{"formula": "m-hafnia", "case": "defect pair of Nb on the Hf site and La on the Hf site (NbHf–LaHf), charge -1, spin 1/2, about C1 symmetry, nucleus: Nb with 7 O at 1.97 to 2.27 Å, part of the defect and with the most spin", "xc": "r²SCAN on HSE06 geometries", "spin-up minus spin-down electron count in the atom's Voronoi cell [electrons]": 0.732}